## initially adsorbate-free Mo(110) slab with Cl added at an areal density of 3.6 nm⁻², recoil ejection of MoCl from the surface, kick along the outward normal to the group MoCl as a whole with ligands that it shared with its neighbours, which has 10 Mo-Mo and 2 Cl-Mo bonds to the surface and whose Mo lies 1.92 Å below the highest atom, 0.84 nm² cell at 0 K, one trajectory after a recoil of 9.604 eV
r2SCAN molecular dynamics results
vertical displacement of MoCl at 15.01 fs: 0.55 Å
vertical displacement of MoCl at 30.72 fs: 1.07 Å
vertical displacement of MoCl at 48.08 fs: 1.58 Å
vertical displacement of MoCl at 64.49 fs: 2.01 Å
vertical displacement of MoCl at 86.3 fs: 2.51 Å
vertical displacement of MoCl at 113.36 fs: 3.02 Å